Computed values

[PET-OMAD-S (machine-learned potential)] Ag₂GeSSe₂ [Cmc2₁, #36], +2.4% isotropic strain within the (001) plane: volume = 24.2 Å³/atom
[HSE06] Ni₃Sb [Pm-3m, #221]: energy of formation = -0.18 eV/atom; vs experiment: Ni3Sb (δ, Pmmn): formation enthalpy = -75.3 kJ/mol
[LMBJ] In₂ZrSnF₁₀ [C2/m, #12] (remark: doubtful): hole mass (harmonic mean over directions) = 1.707 m_e
[r2SCAN] AlSe [Fm-3m, #225]: density = 4.382 g/cm³, mean distance to the nearest neighbour = 2.718 Å, lattice constant a = 5.436 Å, mean distance from the Al site to its 6 nearest neighbours = 2.718 Å
[r2SCAN] Mn₂Rh₃Sb [P-3m1, #164]: net moment = 1.67 μB/atom
[HSE06] WMoPAs₃ [Cm, #8]: calculated band gap = 0.00 eV
[r2SCAN+D3(BJ)] Ga₂O₃ [Pnma, #62], +0.75% axial strain in the [100] direction: lattice constant a = 5.605 Å, lattice constant b = 2.911 Å, lattice constant c = 13.91 Å, density = 5.487 g/cm³, mean distance to the nearest neighbour = 1.871 Å, shortest distance from Ga to its first shell of neighbours = 1.846 Å; vs experiment: unstrained Ga2O3 (hexagonal): density = 6440 kg/m³, or 6.44 g/cm³
[PBEsol] U₂Zr [P6/mmm, #191]: density = 15.94 g/cm³, mean distance to the nearest neighbour = 2.834 Å, lattice constant a = 4.868 Å, lattice constant c = 2.881 Å, mean distance from the Zr site to its 14 nearest neighbours = 3.118 Å
[optB88-vdW] C₁₆H₆S₆ [C2/c, #15], at 6 GPa: hole mass (harmonic mean over directions) = 0.860 m_e
[PBEsol] Sr₂CoGe [R3m, #160]: volume = 29.9 Å³/atom
[r2SCAN] Ga3Al2As5 [I-4m2]: mean electron mass = 0.10 m_e
[SevenNet-0 (machine-learned potential)] PbSnZnSe₃ [P2₁/m, #11]: lowest optical phonon at the zone centre (negative if imaginary) = 24.96 cm⁻¹